## Cs2AuBr4 (cesium gold bromide) (space group P4/mmm)
r2SCAN+rVV10 results
modulus of the bromine nuclear quadrupole coupling e²Qq/h: 275 MHz
highest ν_NQR(Br): 138 MHz

## Ta5Ga2Ge (tantalum gallium germanide) (space group I4/mcm)
r²SCAN results
modulus of the germanium nuclear quadrupole coupling e²Qq/h: 18.6 MHz
highest ν_NQR(Ge): 3.10 MHz

## CsK2F3 (cesium potassium fluoride) (space group P-3m1)
r²SCAN results
modulus of the potassium nuclear quadrupole coupling e²Qq/h: 1.64 MHz
highest ν_NQR(K): 0.819 MHz

## CaNiPt intermetallic (space group Imma)
r²SCAN results
modulus of the nickel nuclear quadrupole coupling e²Qq/h: 6.25 MHz
highest ν_NQR(Ni): 3.31 MHz

## ordered HfAs0.5P0.5 (space group P63/mmc)
r²SCAN results
modulus of the arsenic nuclear quadrupole coupling e²Qq/h: 2.32 MHz
highest ν_NQR(As): 1.16 MHz
P-site Vzz: 0.75 ×10²¹ V/m²
ηQ(P): 0.00

## MgNbIr2 intermetallic (space group I4/mmm)
r²SCAN results
modulus of the niobium nuclear quadrupole coupling e²Qq/h: 6.90 MHz
highest ν_NQR(Nb): 1.15 MHz

## TaOI2 (space group C2/m)
r2SCAN+rVV10 results
modulus of the oxygen nuclear quadrupole coupling e²Qq/h: 1.11 MHz
highest ν_NQR(O): 0.332 MHz

## La4ZrN5 (lanthanum zirconium nitride) (space group I4)
r²SCAN results
modulus of the zirconium nuclear quadrupole coupling e²Qq/h: 47.6 MHz
highest ν_NQR(Zr): 14.3 MHz